Computed values

formula; case; functional; remark; bond length averaged over the stretching bonds [angstrom]; bond-parallel Cartesian force constant k∥ between the two bonded atoms [eV/Å²]
hydroxylated α-cristobalite SiO₂(101) (single silanols, 4.9 OH/nm²); band of the Si-O stretch of OH bonded to Si (one mode per cell) at the reacting site after the step O-H* + Hf(OEt)4 → O-Hf(OEt)3* + EtOH, lateral cell size 1.6 nm²; r²SCAN+rVV10; the product may have lower forms; 1.612; 28.4